Relaxed structures from a DFT study of interstitial C near the interface of nitrided SiO2 on 4H-SiC(11-20)

They can include metastable forms and reference structures, such as a clean host or a free molecule. Learned potentials proposed many of the starting structures, and made any amorphous part.

A periodic cell (C69H4N12O60Si107, charge +2), relaxed in r2SCAN:
252
Lattice="10.6618 0 0 0 10.0772 0 0.2082 1.0451 27.3764" pbc="T T T"
C 0.941 3.994 0.2
Si 0.953 2.156 0.431
C 2.813 1.974 0.511
Si 2.736 0.046 0.605
Si 9.612 5.624 0.65
Si 8.001 0.407 0.708
N 0.802 5.036 0.734
Si 6.192 7.827 0.7
C 6.29 9.7 0.7
Si 6.266 2.862 0.759
Si 4.577 5.286 0.757
Si 0.897 7.879 0.766
N 7.854 2.168 0.874
N 6.197 4.617 0.889
N 4.614 7.033 0.901
N 9.917 7.278 0.895
N 1.03 9.631 0.872
C 0.04 2.105 2.077
Si 8.898 2.786 2.135
C 8.916 4.704 2.101
Si 0.059 0.206 2.224
Si 5.39 0.272 2.21
C 5.345 2.16 2.223
Si 3.575 2.719 2.188
C 3.565 4.64 2.204
Si 7.115 5.305 2.212
C 1.86 7.218 2.236
C 7.179 7.191 2.163
Si 3.67 7.759 2.223
Si 8.922 7.877 2.241
C 3.647 9.637 2.157
C 8.938 9.743 2.172
Si 1.918 5.403 2.38
Si 2.722 0.22 3.729
C 2.69 2.12 3.706
C 8.067 2.187 3.725
Si 0.926 2.749 3.695
C 0.902 4.654 3.702
Si 9.792 5.325 3.732
C 6.283 9.711 3.736
Si 8.057 0.285 3.757
Si 6.263 2.779 3.76
C 6.274 4.67 3.759
Si 4.497 5.281 3.786
C 4.505 7.174 3.775
C 9.814 7.217 3.754
Si 0.935 7.829 3.796
Si 6.283 7.819 3.756
C 0.933 9.705 3.761
C 0.045 2.157 5.242
Si 0.047 0.263 5.308
Si 5.387 0.254 5.289
C 5.376 2.149 5.277
Si 3.594 2.757 5.282
Si 8.931 2.786 5.287
C 3.588 4.648 5.284
C 8.929 4.675 5.26
Si 1.82 5.29 5.31
Si 7.151 5.303 5.306
C 1.827 7.182 5.292
C 7.162 7.195 5.28
Si 3.611 7.809 5.311
Si 8.932 7.826 5.312
C 3.607 9.696 5.268
C 8.935 9.714 5.281
Si 8.043 0.263 6.836
C 2.707 2.145 6.811
C 8.041 2.157 6.815
Si 0.932 2.768 6.817
Si 6.262 2.776 6.831
C 0.924 4.657 6.811
C 6.262 4.665 6.823
Si 4.486 5.29 6.843
Si 9.814 5.301 6.828
C 4.491 7.185 6.831
C 9.823 7.193 6.824
Si 0.935 7.814 6.844
Si 6.267 7.816 6.833
C 0.937 9.702 6.829
C 6.267 9.703 6.815
Si 2.713 10.329 6.832
C 10.704 2.147 8.346
C 5.371 2.151 8.35
C 7.159 7.189 8.35
Si 3.595 2.771 8.374
Si 8.927 2.773 8.374
C 3.593 4.66 8.359
C 8.927 4.662 8.352
Si 1.82 5.292 8.371
Si 7.152 5.297 8.373
C 1.827 7.186 8.355
Si 3.603 7.813 8.381
Si 8.933 7.814 8.374
C 3.6 9.701 8.36
C 8.933 9.702 8.36
Si 5.377 10.335 8.364
Si 10.709 10.331 8.387
C 2.702 2.147 9.908
C 8.034 2.149 9.904
Si 0.923 2.765 9.909
Si 6.256 2.776 9.9
C 0.926 4.654 9.891
C 6.262 4.664 9.896
Si 4.487 5.293 9.909
Si 9.812 5.288 9.909
C 4.498 7.19 9.905
C 9.827 7.183 9.89
Si 0.942 7.807 9.905
Si 6.274 7.814 9.899
C 0.936 9.697 9.922
C 6.268 9.701 9.882
Si 2.712 10.328 9.921
Si 8.044 10.332 9.912
C 10.694 2.14 11.436
C 5.372 2.159 11.421
C 3.607 4.667 11.434
C 8.913 4.652 11.444
Si 1.822 5.278 11.437
Si 7.14 5.298 11.448
C 1.838 7.184 11.415
C 7.166 7.193 11.418
Si 8.953 7.811 11.437
C 8.929 9.703 11.442
Si 5.388 10.335 11.424
Si 3.582 2.775 11.464
Si 8.91 2.758 11.469
Si 3.619 7.81 11.46
C 3.601 9.706 11.456
Si 10.706 10.32 11.485
C 8.009 2.136 13.039
C 2.657 2.154 13.037
Si 0.881 2.731 13.016
Si 6.241 2.781 12.987
C 0.92 4.634 12.975
C 6.255 4.67 13.017
Si 4.471 5.3 13.006
Si 9.833 5.293 12.965
C 4.54 7.182 13.016
C 9.876 7.18 12.96
Si 0.983 7.798 12.98
Si 6.306 7.807 12.986
C 6.281 9.702 12.954
Si 2.694 10.347 13.013
Si 8.058 10.308 13.019
C 0.94 9.686 13.073
N 2.002 7.113 14.238
N 10.564 2.009 14.321
N 5.213 2.149 14.255
N 3.48 4.633 14.312
N 7.311 7.144 14.278
N 8.998 9.587 14.348
Si 1.871 5.379 14.417
Si 8.923 7.825 14.447
Si 5.335 10.464 14.38
Si 8.981 2.773 14.544
Si 3.633 2.881 14.476
C 8.987 4.675 14.545
Si 7.23 5.384 14.475
Si 3.577 7.83 14.489
C 3.637 9.695 14.486
Si 10.589 10.333 14.565
H 3.128 10.051 15.392
O 6.336 10.115 15.584
O 0.907 5.157 15.729
H 8.398 2.273 15.806
O 6.451 4.919 15.811
O 9.632 7.114 15.752
Si 9.968 5.503 15.921
O 4.173 7.316 15.907
O 3.132 2.519 15.996
O 0.441 9.873 16.065
O 4.146 4.672 17.129
Si 5.73 5.037 17.237
Si 6.382 10.005 17.167
Si 3.324 3.313 17.418
O 9.526 5.044 17.408
Si 4.629 7.583 17.434
O 5.125 9.108 17.63
O 7.765 9.32 17.577
Si 0.523 9.949 17.7
O 6.405 1.398 17.784
O 5.834 6.554 17.769
O 0.371 1.426 18.085
O 1.883 3.567 18.077
O 6.396 3.986 18.261
O 1.944 9.417 18.26
O 4.206 2.492 18.513
O 3.414 7.313 18.465
O 10.075 9.123 18.561
Si 5.815 2.551 18.72
Si 0.921 2.634 18.982
Si 9.855 4.987 18.987
Si 8.521 9.259 18.994
O 0.418 6.003 19.332
Si 2.724 8.485 19.334
O 10.3 3.501 19.439
O 7.894 7.994 19.779
O 8.597 5.449 19.91
O 8.252 10.556 19.944
O 3.918 9.297 20.062
O 1.79 2.099 20.238
O 6.287 2.3 20.234
O 1.765 7.885 20.502
Si 0.65 6.755 20.747
Si 8.419 6.832 20.749
Si 7.189 1.167 20.955
O 9.882 7.342 21.261
Si 4.542 9.759 21.466
O 6.13 10.11 21.469
Si 2.337 1.798 21.702
O 3.736 1.024 21.85
O 1.047 5.689 21.922
O 7.426 6.612 22.006
O 8.043 1.917 22.128
O 1.167 0.935 22.448
O 4.247 8.572 22.539
O 2.615 3.155 22.565
O 9.659 4.1 22.638
O 6.973 4.181 22.908
Si 8.304 3.249 23.01
Si 0.177 5.111 23.154
Si 6.793 5.758 23.228
O 5.261 6.264 23.517
Si 4.873 7.828 23.812
O 10.2 6.315 24.014
Si 1.024 10.804 24.033
Si 2.325 3.348 24.132
O 6.292 8.522 24.101
O 1.173 4.461 24.262
O 1.853 9.516 24.524
O 10.143 10.734 24.451
O 8.565 2.788 24.562
O 7.64 5.964 24.617
O 1.742 1.982 24.781
O 8.835 8.266 24.946
O 3.608 3.735 25.041
Si 9.027 6.672 25.017
O 7.529 10.526 24.998
O 3.92 8.082 25.126
Si 8.871 1.328 25.163
Si 7.385 8.94 25.167
Si 2.801 9.073 25.739
H 0.424 2.763 26.632
Si 4.077 3.941 26.556
O 9.407 6.21 26.559
O 6.953 8.402 26.637
O 3.404 10.349 26.624
O 9.142 1.29 26.765
O 5.632 3.48 26.789
O 1.807 8.329 26.807
O 4.058 5.561 26.874
H 5.968 11.096 27.182

A periodic cell (C69H4N12O60Si107, charge +2), relaxed in r2SCAN:
252
Lattice="10.6618 0 0 0 10.0772 0 0.2082 1.0451 27.3764" pbc="T T T"
Si 0.976 2.264 0.445
C 2.82 1.977 0.519
Si 2.726 0.05 0.599
Si 9.615 5.621 0.637
Si 8.011 0.404 0.704
C 0.829 4.927 0.707
Si 6.203 7.827 0.696
C 6.3 9.698 0.7
Si 6.281 2.858 0.757
Si 4.597 5.282 0.757
Si 0.903 7.871 0.779
N 7.868 2.164 0.875
N 6.216 4.613 0.893
N 4.629 7.03 0.901
N 9.921 7.28 0.895
N 1.034 9.613 0.873
C 0.061 2.112 2.078
Si 8.918 2.78 2.134
C 8.933 4.697 2.106
Si 0.071 0.217 2.21
Si 5.397 0.269 2.206
C 5.359 2.155 2.225
Si 3.589 2.714 2.184
C 3.588 4.636 2.207
Si 7.13 5.303 2.211
C 1.872 7.209 2.246
C 7.191 7.189 2.162
Si 3.68 7.757 2.218
Si 8.933 7.877 2.241
C 3.652 9.636 2.153
C 8.949 9.743 2.17
Si 1.926 5.389 2.362
Si 2.73 0.217 3.723
C 2.703 2.117 3.708
C 8.08 2.184 3.726
Si 0.935 2.743 3.692
C 0.914 4.649 3.705
Si 9.805 5.321 3.73
C 6.293 9.708 3.734
Si 8.068 0.282 3.752
Si 6.276 2.774 3.757
C 6.289 4.666 3.761
Si 4.511 5.279 3.784
C 4.516 7.171 3.775
C 9.825 7.214 3.755
Si 0.944 7.828 3.795
Si 6.294 7.816 3.752
C 0.941 9.703 3.756
C 0.056 2.154 5.245
Si 0.057 0.26 5.303
Si 5.397 0.251 5.285
C 5.387 2.146 5.277
Si 3.605 2.752 5.278
Si 8.943 2.781 5.285
C 3.601 4.645 5.284
C 8.941 4.672 5.261
Si 1.835 5.29 5.307
Si 7.164 5.301 5.305
C 1.838 7.179 5.294
C 7.172 7.192 5.28
Si 3.621 7.807 5.307
Si 8.942 7.824 5.309
C 3.616 9.693 5.267
C 8.945 9.711 5.28
C 2.718 2.142 6.811
C 8.052 2.154 6.815
Si 0.942 2.764 6.815
Si 6.272 2.772 6.829
C 0.934 4.653 6.81
C 6.273 4.661 6.823
Si 4.498 5.287 6.841
Si 9.824 5.298 6.824
C 4.502 7.182 6.83
C 9.833 7.19 6.824
Si 0.943 7.813 6.843
Si 6.278 7.814 6.829
C 0.946 9.7 6.827
C 6.277 9.701 6.814
Si 2.723 10.326 6.827
Si 8.053 10.337 6.832
C 5.381 2.148 8.349
C 10.714 2.144 8.346
C 7.168 7.186 8.349
Si 3.604 2.767 8.372
Si 8.937 2.77 8.371
C 3.603 4.657 8.359
C 8.938 4.659 8.352
Si 1.831 5.29 8.368
Si 7.162 5.294 8.371
C 1.837 7.182 8.355
Si 3.613 7.81 8.378
Si 8.942 7.812 8.371
C 3.609 9.698 8.359
C 8.943 9.7 8.358
Si 5.387 10.332 8.361
Si 10.718 10.329 8.383
C 2.711 2.143 9.908
C 8.043 2.146 9.904
Si 0.931 2.762 9.906
Si 6.265 2.773 9.897
C 0.935 4.651 9.89
C 6.272 4.661 9.896
Si 4.497 5.29 9.907
Si 9.82 5.285 9.906
C 4.508 7.186 9.904
C 9.836 7.18 9.889
Si 0.951 7.805 9.904
Si 6.284 7.812 9.897
C 0.945 9.694 9.921
C 6.277 9.698 9.88
Si 2.722 10.325 9.919
Si 8.054 10.33 9.909
C 10.704 2.136 11.436
C 5.381 2.156 11.42
C 8.923 4.648 11.443
C 3.617 4.664 11.434
Si 1.831 5.275 11.435
Si 7.149 5.294 11.447
C 1.847 7.181 11.414
C 7.176 7.19 11.417
Si 8.962 7.809 11.436
C 8.939 9.699 11.441
Si 5.397 10.332 11.421
Si 3.591 2.772 11.464
Si 8.918 2.754 11.468
Si 3.629 7.807 11.46
C 3.61 9.703 11.456
Si 10.716 10.317 11.483
C 8.019 2.133 13.038
C 2.666 2.151 13.036
Si 0.889 2.727 13.016
Si 6.249 2.778 12.986
C 0.929 4.631 12.974
C 6.265 4.667 13.016
Si 4.48 5.297 13.005
Si 9.841 5.289 12.964
C 4.55 7.179 13.016
C 9.885 7.177 12.958
Si 0.992 7.796 12.981
Si 6.317 7.805 12.985
C 6.29 9.698 12.952
Si 2.703 10.344 13.013
Si 8.066 10.306 13.018
C 0.948 9.682 13.072
N 2.013 7.11 14.236
N 10.573 2.006 14.321
N 5.221 2.146 14.254
N 3.489 4.63 14.31
N 7.321 7.141 14.277
N 9.008 9.583 14.345
Si 1.881 5.375 14.417
Si 8.932 7.821 14.449
Si 5.344 10.46 14.379
Si 8.99 2.77 14.544
Si 3.641 2.878 14.478
C 8.997 4.672 14.545
Si 7.238 5.381 14.476
Si 3.587 7.827 14.49
C 3.646 9.692 14.485
Si 10.599 10.331 14.567
H 3.139 10.048 15.393
O 6.345 10.108 15.581
O 0.916 5.155 15.728
H 8.406 2.269 15.806
O 6.458 4.917 15.811
O 9.643 7.111 15.751
Si 9.977 5.5 15.923
O 4.183 7.312 15.906
O 3.136 2.516 15.995
O 0.449 9.871 16.065
O 4.151 4.666 17.125
Si 5.734 5.031 17.238
Si 6.39 10.001 17.165
Si 3.327 3.309 17.42
O 9.532 5.041 17.406
Si 4.635 7.578 17.436
O 5.134 9.102 17.628
O 7.777 9.323 17.571
Si 0.53 9.947 17.702
O 6.405 1.397 17.775
O 5.838 6.548 17.77
O 0.377 1.423 18.085
O 1.886 3.563 18.079
O 6.399 3.979 18.261
O 1.95 9.411 18.259
O 4.208 2.486 18.513
O 3.416 7.307 18.46
O 10.081 9.119 18.559
Si 5.818 2.544 18.72
Si 0.924 2.631 18.987
Si 9.856 4.984 18.988
Si 8.527 9.257 18.992
O 0.418 5.997 19.335
Si 2.726 8.476 19.334
O 10.298 3.495 19.435
O 7.892 7.99 19.765
O 8.594 5.447 19.903
O 8.258 10.552 19.943
O 3.923 9.285 20.057
O 1.786 2.099 20.247
O 6.288 2.288 20.231
O 1.764 7.879 20.499
Si 8.413 6.83 20.741
Si 0.645 6.752 20.75
Si 7.191 1.159 20.956
O 9.875 7.343 21.255
Si 4.545 9.754 21.461
O 6.136 10.095 21.463
Si 2.346 1.794 21.707
O 3.752 1.03 21.827
O 1.036 5.69 21.928
O 7.411 6.613 21.99
O 8.038 1.913 22.129
O 1.192 0.913 22.455
O 4.23 8.578 22.537
O 2.624 3.146 22.573
O 9.645 4.101 22.629
O 6.958 4.18 22.891
Si 8.291 3.252 23.006
Si 10.827 5.103 23.158
Si 6.776 5.757 23.211
O 5.245 6.267 23.497
Si 4.856 7.827 23.808
O 10.188 6.301 24.026
Si 1.021 10.798 24.041
Si 2.324 3.34 24.14
O 6.268 8.53 24.102
O 1.159 4.439 24.251
O 10.13 10.754 24.427
O 8.546 2.798 24.561
O 7.618 5.968 24.599
O 1.812 9.496 24.558
O 1.751 1.969 24.787
O 8.818 8.272 24.905
O 3.604 3.737 25.049
Si 9.002 6.677 25.008
O 7.52 10.534 24.987
O 3.901 8.069 25.12
Si 8.862 1.337 25.155
Si 7.375 8.948 25.154
Si 2.786 9.052 25.752
Si 4.084 3.944 26.561
O 9.331 6.24 26.561
O 6.962 8.409 26.63
O 3.394 10.33 26.628
H 0.442 2.775 26.689
O 9.142 1.285 26.755
O 5.641 3.474 26.791
O 1.817 8.285 26.833
O 4.096 5.565 26.868
H 5.976 11.094 27.182
N 1.232 5.041 27.373

A periodic cell (C69H4N12O60Si107, charge +2), relaxed in r2SCAN:
252
Lattice="10.6618 0 0 0 10.0772 0 0.2082 1.0451 27.3764" pbc="T T T"
Si 2.629 0.193 0.619
C 2.704 2.135 0.564
Si 0.924 2.868 0.635
Si 7.996 0.405 0.72
Si 9.907 5.352 0.707
Si 6.168 7.819 0.675
C 6.282 9.692 0.692
Si 6.248 2.855 0.783
Si 4.567 5.282 0.779
Si 0.842 7.871 0.845
N 0.991 9.605 0.848
N 7.831 2.152 0.915
N 0.838 4.624 0.897
N 6.187 4.608 0.902
N 4.58 7.043 0.886
N 9.96 7.12 0.928
C 10.676 2.127 2.139
C 8.901 4.661 2.146
C 7.157 7.171 2.142
C 3.598 9.66 2.134
Si 0.037 0.249 2.179
Si 5.361 0.266 2.196
C 5.327 2.147 2.248
Si 3.564 2.744 2.206
Si 8.881 2.772 2.184
C 3.562 4.641 2.226
Si 1.797 5.248 2.227
Si 7.133 5.283 2.204
C 1.859 7.14 2.206
Si 3.634 7.759 2.206
Si 8.917 7.805 2.196
C 8.933 9.699 2.161
Si 2.701 0.221 3.718
Si 8.041 0.251 3.74
C 2.672 2.118 3.73
Si 0.896 2.749 3.729
Si 9.793 5.276 3.738
C 9.798 7.18 3.748
Si 6.267 7.801 3.73
C 0.916 9.686 3.735
C 6.262 9.69 3.728
C 8.039 2.149 3.758
Si 6.247 2.766 3.767
C 0.909 4.642 3.765
C 6.259 4.66 3.765
Si 4.472 5.271 3.768
C 4.489 7.174 3.766
Si 0.914 7.802 3.765
Si 5.374 0.241 5.274
Si 10.698 0.244 5.289
C 5.36 2.134 5.292
C 10.691 2.132 5.282
Si 3.579 2.75 5.28
Si 8.915 2.76 5.294
C 3.582 4.64 5.295
C 8.916 4.649 5.283
Si 1.806 5.267 5.294
Si 7.14 5.282 5.293
C 1.819 7.168 5.278
C 7.15 7.176 5.272
Si 3.6 7.8 5.293
Si 8.918 7.804 5.294
C 3.592 9.686 5.267
C 8.924 9.688 5.279
C 2.699 2.133 6.826
C 8.03 2.137 6.835
Si 0.922 2.757 6.823
Si 6.25 2.761 6.826
C 0.924 4.645 6.831
C 6.256 4.649 6.829
Si 4.477 5.275 6.829
Si 9.81 5.278 6.822
C 4.484 7.172 6.827
C 9.817 7.172 6.817
Si 0.927 7.803 6.827
Si 6.261 7.802 6.816
C 0.929 9.686 6.825
C 6.259 9.687 6.812
Si 2.708 10.319 6.82
Si 8.036 10.323 6.825
C 1.826 7.171 8.348
C 7.157 7.174 8.344
C 5.368 2.137 8.359
C 10.701 2.133 8.365
Si 3.588 2.76 8.37
Si 8.92 2.759 8.373
C 3.594 4.647 8.365
C 8.927 4.646 8.363
Si 1.815 5.276 8.364
Si 7.147 5.281 8.361
Si 3.604 7.802 8.371
Si 8.931 7.801 8.364
C 3.596 9.688 8.361
C 8.932 9.686 8.358
Si 5.376 10.323 8.354
Si 10.708 10.321 8.379
C 2.705 2.135 9.919
C 8.036 2.136 9.915
Si 0.922 2.755 9.911
Si 6.253 2.764 9.895
C 0.933 4.643 9.901
C 6.267 4.651 9.898
Si 4.486 5.28 9.901
Si 9.813 5.274 9.904
C 4.5 7.177 9.904
C 9.831 7.169 9.885
Si 0.948 7.799 9.9
Si 6.28 7.803 9.891
C 0.938 9.685 9.922
C 6.27 9.688 9.879
Si 2.718 10.319 9.918
Si 8.047 10.322 9.909
C 5.379 2.148 11.425
C 10.703 2.13 11.447
C 8.924 4.641 11.449
C 3.617 4.657 11.438
Si 1.827 5.267 11.436
Si 7.144 5.285 11.44
C 1.847 7.173 11.413
C 7.175 7.18 11.413
Si 8.963 7.801 11.435
C 8.94 9.69 11.44
Si 5.396 10.326 11.422
Si 8.914 2.747 11.47
Si 3.585 2.766 11.467
Si 3.631 7.801 11.46
C 3.606 9.696 11.46
Si 10.718 10.313 11.487
C 2.669 2.148 13.046
C 8.021 2.127 13.044
Si 0.891 2.724 13.022
Si 6.249 2.773 12.985
C 0.935 4.628 12.98
C 6.269 4.662 13.012
Si 4.481 5.291 13.005
Si 9.843 5.281 12.967
C 4.554 7.173 13.016
C 9.89 7.171 12.955
Si 0.998 7.794 12.985
Si 6.321 7.8 12.983
C 6.294 9.692 12.95
Si 2.709 10.342 13.02
Si 8.068 10.303 13.022
C 0.951 9.678 13.077
N 2.022 7.108 14.235
N 10.576 2.006 14.327
N 5.228 2.143 14.255
N 3.495 4.627 14.313
N 7.33 7.139 14.271
N 9.018 9.577 14.341
Si 1.888 5.372 14.42
Si 5.356 10.461 14.385
Si 8.992 2.768 14.55
Si 3.649 2.876 14.486
C 9.003 4.67 14.549
Si 7.245 5.378 14.468
Si 3.596 7.825 14.494
Si 8.938 7.816 14.452
C 3.657 9.69 14.491
Si 10.606 10.335 14.576
H 3.155 10.042 15.403
O 6.38 10.125 15.574
O 0.926 5.155 15.73
O 9.654 7.11 15.748
H 8.409 2.264 15.81
O 6.453 4.926 15.793
Si 9.988 5.498 15.929
O 4.194 7.313 15.906
O 3.164 2.519 16.009
O 0.45 9.89 16.073
O 4.169 4.686 17.129
Si 5.752 5.053 17.229
Si 6.421 10.018 17.163
Si 3.359 3.321 17.431
O 9.555 5.044 17.413
Si 4.661 7.597 17.431
O 5.154 9.125 17.6
O 7.798 9.326 17.577
Si 0.545 9.967 17.712
O 6.438 1.413 17.773
O 5.869 6.571 17.753
O 0.395 1.44 18.111
O 1.916 3.571 18.079
O 6.441 4.005 18.233
O 1.979 9.435 18.23
O 4.255 2.512 18.521
O 3.454 7.339 18.468
O 10.103 9.123 18.559
Si 5.867 2.575 18.713
Si 0.959 2.65 19.004
Si 9.903 5.016 18.994
Si 8.55 9.27 19.002
O 0.464 6.042 19.31
Si 2.765 8.526 19.32
O 10.346 3.531 19.452
O 7.902 8.02 19.795
O 8.645 5.487 19.903
O 8.305 10.589 19.921
O 3.955 9.369 20.016
O 6.369 2.36 20.217
O 1.844 2.128 20.251
O 1.809 7.936 20.487
Si 0.69 6.805 20.726
Si 8.464 6.862 20.759
Si 7.259 1.218 20.94
O 9.927 7.413 21.218
Si 4.595 9.801 21.425
O 6.172 10.181 21.422
Si 2.365 1.835 21.731
O 3.74 1.012 21.878
O 1.072 5.744 21.899
O 7.515 6.595 22.03
O 8.123 1.942 22.111
O 4.397 8.559 22.448
O 1.156 1.012 22.46
O 2.666 3.172 22.603
O 9.736 4.116 22.635
O 7.058 4.182 22.949
Si 8.393 3.256 23.022
Si 0.216 5.175 23.151
Si 6.897 5.76 23.279
O 5.364 6.296 23.533
Si 5.098 7.894 23.723
O 6.566 8.507 23.942
O 10.195 6.362 23.987
Si 1.045 10.886 24.049
Si 2.34 3.416 24.165
O 1.247 4.578 24.238
O 2.025 9.66 24.467
O 10.198 10.657 24.509
O 8.674 2.762 24.554
O 7.711 5.966 24.677
O 1.659 2.094 24.816
O 4.241 8.367 25.048
O 7.605 10.511 25.03
O 3.627 3.742 25.075
Si 9.115 6.627 25.134
Si 8.942 1.317 25.204
O 8.943 8.235 25.152
Si 7.486 8.919 25.182
Si 3.084 9.309 25.616
O 1.545 7.132 26.096
Si 4.034 3.995 26.607
O 9.513 6.073 26.612
C 1.87 8.168 26.564
O 6.846 8.405 26.577
O 3.431 10.529 26.635
O 9.185 1.323 26.802
O 5.58 3.476 26.836
H 0.39 3.615 26.776
O 4.083 5.625 26.849
H 5.962 11.099 27.177
